[vdW-DF2] monoclinic TaMg5O6 (space group C2/m, #12) (remark: doubtful: a missing or small moment may come from starting with too little spin, or none): N(E) within ~0.4 eV of EF = 0.492 states/eV per atom